Computed values

We ran r2SCAN meta-GGA on a substitutional Sb impurity at the Sn site (Sb_Sn) in PtPd₉Sn₂ (No. 123) (1 in 8) and found that its near-Fermi-level density of states (DOS, window half-width ≈ 0.4 eV) is 0.839 states/eV per atom.

When a substitutional Sb impurity at the Te site (Sb_Te) in Zn₃S₂Te (No. 186) (1 in 6) is calculated with HSE06 hybrid DFT (remark: doubtful: the k-mesh, or the interpolation on it, may be too coarse), the calculated largest gap near E_F is 0.556 eV.

We ran r2SCAN+rVV10 on a substitutional Ni impurity at the Cu site (Ni_Cu) in Rh₄CuAl₃ (No. 47) (1 in 4) and found that its near-Fermi-level density of states (DOS, window half-width ≈ 0.4 eV) is 0.424 states/eV per atom.

We ran r2SCAN meta-GGA on a neutral Cu-on-Pt antisite defect (Cu_Pt) in Pt₂Cu₃Zn₃ (No. 47) (32-atom cell) and found that its average outward displacement of the defect's nearest neighbors is -0.023 angstrom and its largest atomic shift in the host crystal is 0.037 angstrom.

When a substitutional S impurity at the O site (S_O) (site 1 of 4) in CaGa₄O₇ (No. 15) (1 in 14) is calculated with HSE06 hybrid DFT (remark: doubtful: it includes the strain energy of another functional's geometry), the substitutional energy is 2.95 eV.

We ran r2SCAN meta-GGA on the (101) surface plane of Ti₅RhCo₄ (No. 123) (11.5 Å film) (remark: doubtful) and found that its magnetic moment is 0.45 μB/atom.

When the (001) surface of YZr5Zn6 (Immm) (21.2 Å film) is calculated with WC (remark: doubtful: it includes the strain energy of another functional's geometry), the surface energy is 2.05 J/m².

When the (112̄0) surface plane of Ti₄InBiN₂ (No. 187) (8.0 Å film) is calculated with HSE06 hybrid DFT (remark: doubtful: it includes the strain energy of another functional's geometry), the surface energy is 1.36 J/m².

When a substitutional Au impurity at the Pt site (Au_Pt) (site 2 of 5) in Ti₅Pt₅Ge₃Si₂ (No. 160) (6.67% Au) is calculated with r2SCAN+D3(BJ) (remark: doubtful), the M_tot per cell is 1 μB and the largest on-site spin moment is 0.432 μB.

When NbV3O10 (P1) is calculated with LDA+U (remark: doubtful), the reciprocal of the direction-averaged inverse hole effective mass is 1.994 m₀.

When AuPO₄ (No. 15) is calculated with r2SCAN meta-GGA, the bulk modulus B is 33 GPa.

We ran r2SCAN meta-GGA on Ba₂MgCu₃As₄ (No. 115) and found that its unit-cell edge length a is 4.474 angstrom and its c is 10.47 angstrom.

When a substitutional C impurity at the O site (C_O) (site 3 of 4) in monoclinic LaTaO₄ (No. 14) (3.12% C) is calculated with RS-DDH, the calculated largest gap near E_F is 2.945 eV, the calculated energy separation between the highest filled and lowest empty states is 2.945 eV, the M_tot per cell is 2 μB and the largest on-site spin moment is 0.718 μB.

We ran MGGAC on the (11-20) surface of AuInBi (P63mc) (9.0 Å film) and found that its WF is 3.90 eV.

When the (101) surface plane of Mg₃PtAu₂ (No. 123) (12.1 Å film) is calculated with r2SCAN+SOC (remark: doubtful: it includes the strain energy of another functional's geometry), the surface energy is 1.30 J/m².

When Sr3Ga4 (Immm) is calculated with PET-OMat-S (machine-learned potential), the V/N is 29.5 A^3/atom.

When a substitutional Re impurity at the Mn site (Re_Mn) in phi-Mn₃Al₁₀ (1 in 6) is calculated with PBEsol+DMFT, the long-time d-shell moment in the paramagnet (maximum over sites) is 1.116 μB and the highest instantaneous on-site magnetic moment of the d electrons is 2.182 μB.

We ran r2SCAN meta-GGA on a neutral Co-site vacancy (V_Co) (next to 10 Co and 2 Ni) in Co₅Ni (No. 189) (36-atom cell) and found that its near-Fermi-level density of states (DOS, window half-width ≈ 0.4 eV) is 0.815 states/eV per atom, its electron spin polarization in an energy window around E_F is -66.83 %, its M_tot per cell is 53.78 μB and its largest on-site spin moment is 1.836 μB.

We ran rev-vdW-DF2 on the (010) surface plane of Cs₂LiSb (No. 63) (8.7 Å film) and found that its EA is 1.56 eV.

When IrNiAg₅ (No. 8) is calculated with DFT-LDA, the near-Fermi-level density of states (DOS, window half-width ≈ 0.4 eV) is 0.820 states/eV per atom.

We ran PET-OMat-S (machine-learned potential) on the (110) surface of Zr2PdGa (P4/mmm) (4.3 Å film) and found that its surface energy is 1.33 J/m².

When the (001) surface of Gd2SCl4 (C2/c) (3.4 Å film) is calculated with HISS, the largest on-site spin moment is 6.989 μB.

We ran HISS on a substitutional Bi impurity at the Te site (Bi_Te) in CdAlSbTe (No. 160) (1 in 7) (remark: doubtful: the moment doesn't fit the electron count, so bands are partly filled on this k-mesh) and found that its calculated largest gap near E_F is 1.668 eV, its calculated energy separation between the highest filled and lowest empty states is 0.000 eV, its M_tot per cell is 0.514 μB and its largest on-site spin moment is 0.124 μB.

When Ru₃Co₅ (No. 25) is calculated with r2SCAN meta-GGA, the magnetic moment is 1.10 μB/atom.